Calculated properties

Crystal  Symmetry  Theory  Result  observed
hexagonal barium fluoride  -  PBE0  enthalpy of formation -3.94 eV per atom  BaF2 (Fm-3m): formation enthalpy -1207.1 kJ/mol (298 K)
CaHg$_{6}$F$_{8}$  No. 166  r2SCAN+rVV10  average volume per atom 18.6 Å³ per atom  -